Computed values

PBEsol gives a neutral Y vacancy (site 1 of 2) in LaY3As4 [Cmmm] (48-atom cell) a DOS within ~0.4 eV of EF of 0.239 states/eV per atom.